First-principles data

CuAl2 [I4/mcm], free-standing (110) slab, 1.98 nm thick,, 19 atomic planes, Al termination top and bottom, bulk-truncated d12(Al–Cu) = 0.77 Å, 300 K, I ∥ [001]
functional: PBEsol on rescaled r²SCAN geometries
remark: not checked against measurements
ballistic conductance per width: 27.1 G₀/nm
ballistic conductance per cross-sectional area: 1.06 ×10¹⁵ S/m²
ratio to the bulk's ballistic conductance per area: 0.927
ratio to the bulk's conductivity (at the same constant relaxation time): 0.819

elementary step SiI(CH3)3* + * → Si(CH3)3* + I* on Cu(111)
functional: RPBE//rev-vdW-DF2
energy of the transition state relative to the gas-phase reactant: 1.26 eV

gaseous Y(OH)3, name: trihydroxoyttrium
functional: ωB97M-V without VV10//ωB97X-D3(BJ)
remark: not checked against measurements
mean static electronic polarizability: 7.29 Å³

the reaction NHNH* → NHN* + H* on Ni(111)
functional: harmonic transition-state theory on RPBE//rev-vdW-DF2
log10 of the forward rate constant in s⁻¹ (200 °C): 4.5
log10 of the forward rate constant in s⁻¹ (300 °C): 6.0
log10 of the forward rate constant in s⁻¹ (400 °C): 7.2
log10 of the backward rate constant in s⁻¹ (300 °C, per site at unit coverages): 1.4
log10 of the reaction probability per collision from the gas (300 °C): -3.4

electron-impact ion-pair formation from gas-phase Fe(O2CH)2 yielding Fe(O2CH)⁺ and O2CH⁻
functional: PBE0-D3(BJ)//ωB97X-D3(BJ)
remark: not checked against measurements
thermochemical threshold energy at 0 K: 8.85 eV

W [Im-3m], substitutional lithium
functional: DFT (r2SCAN)
Bader charge of Li: 0.83 e
magnetic moment of Li: 0.0 μB
relaxation volume: -2.4 Å³
shortest Li-W distance: 2.75 Å

Sr-substituted m-phase ZrO2 (P21/c) with a Sr cation fraction of 6.25% and a compensating O-vacancy fraction of 3.12%, epitaxially strained to the (001) plane of the polar phase at 0% biaxial strain, in its own lowest-energy orientation, single Zr30Sr2O62 SQS
functional: DFT-LDA
remark: not checked against measurements
shortest edge of the pseudocubic cell: 5.022 Å
middle edge of the pseudocubic cell: 5.233 Å
longest edge of the pseudocubic cell: 5.266 Å

TiN(111) bearing a full monolayer of O on the next N sites, one third of them capped with H, vs. amorphous SiO2 at 4.1 OH/nm², initial uptake of bis(cyclopentadienyl)ruthenium with no inhibitor, precursor pressure at the surface 10 Pa
functional: transition-state theory on r²SCAN+rVV10 (no better than guessing on published processes)
remark: this method missed its lab check on sticking probabilities; first steps on ideal surfaces, not a film's selectivity; one patch of a glass that a learned potential made; the slab has a lower form; this approach missed its lab check on selectivity; uptake on oxidised TiN may be too low
log10 of the uptake rate on oxidised TiN over that on SiO2 (150 °C): -3.5
log10 of the uptake rate on oxidised TiN over that on SiO2 (250 °C): -3.6
log10 of the uptake rate on oxidised TiN over that on SiO2 (350 °C): -3.7

glassy SiO2, one N2 molecule, most stable site in a single supercell, center 3.06 Å from the nearest unperturbed host atom, shortest guest–host distance d(N–O) = 2.97 Å, static
functional: r²SCAN+rVV10
remark: a learned potential made the glass
Bader charge of the molecule: -0.01 e
bond length in the molecule: 1.112 Å
largest displacement of an atom of the glass: 0.08 Å
strain energy of the glass: 0.01 eV

free-standing (101)-cut membrane of rutile-structured SnO2 (P42/mnm) comprising 6 cationic layers, 27 Å² surface cell with 1 O chemisorbed on each side of the slab in a peroxide configuration
functional: r²SCAN+rVV10
remark: not checked against measurements
surface stress along the cell's 4.75 Å edge (positive if tensile): 1.31 N/m
surface stress perpendicular to the cell's 4.75 Å edge (positive if tensile): 1.01 N/m
magnitude of the shear surface stress along the cell's 4.75 Å edge: 0.00 N/m

zinc-blende Ge0.5Si0.5, zinc dopant on a germanium site, ordered model, q = -2, n_def = 1×10²⁰ cm⁻³, without phonon-carrier scattering
functional: HSE06 (partly with r²SCAN force constants) + T-matrix and Boltzmann transport
remark: the same calculation in r2SCAN missed its lab check on dopants that give free carriers; the real, disordered material conducts heat much less well
lattice thermal conductivity at 300 K (free paths limited by boundaries to 20 nm): 9.00 W/(m K)
lattice thermal conductivity at 300 K (free paths limited by boundaries to 100 nm): 21.2 W/(m K)
lattice thermal conductivity at 300 K (free paths limited by boundaries to 1000 nm): 46.5 W/(m K)

aqueous reaction HF + H16GeSi9 (SMILES [SiH2]1[SiH]2[SiH2][SiH]3[SiH2][SiH]1[SiH2][GeH]([SiH2]2)[SiH2]3) → H17FGeSi9 (SMILES [F][GeH]1[SiH2][SiH]2[SiH2][SiH]([SiH3])[SiH2][SiH]([SiH2]2)[SiH2]1), 1 M undissociated species in pure water, implicit solvent only
functional: PBE0-D3(BJ)/SMD//B3LYP-D4
remark: checked against only a few measurements; the continuum hydrates HF too weakly
Gibbs energy of reaction at 25 °C: 24.4 kJ/mol

P21/c Hf0.5Zr0.5O2 with 12.5% of the cations replaced by Y and 12.5% by Ta, stress-free, Hf12Zr12Y4Ta4O64 SQS supercell, one configuration
functional: DFT (r2SCAN)
remark: not checked against measurements
shortest edge of the pseudocubic cell: 5.147 Å
middle edge of the pseudocubic cell: 5.222 Å
longest edge of the pseudocubic cell: 5.323 Å

anatase TiO2 (100) (bulk I41/amd, free-standing slab, 8 cation layers), under -2% biaxial strain, clean surfaces
functional: r²SCAN+rVV10
remark: the same calculation in HSE06 missed its lab check; the k-mesh can miss a band edge
ionisation energy (from the bulk band edge, mean of both faces): 7.38 eV

single K atom on freestanding 1H-NbS2 monolayer with an S divacancy formed by removing the top and bottom S atoms of one column
functional: rev-vdW-DF2
remark: the same calculation in r2SCAN+rVV10 missed its lab check
energy relative to the free atom (at the transition state for passing through): 0.77 eV
energy relative to bulk K (at the transition state for passing through): 1.60 eV
energy relative to an adatom on the pristine sheet (at the transition state for passing through): 4.34 eV

gas-phase dissociative ionization e⁻ + WO2Me → W(O)Me⁺ + O + 2 e⁻
functional: PBE0-D3(BJ)//ωB97X-D3(BJ)
remark: not checked against measurements
thermochemical threshold energy at 0 K: 14.79 eV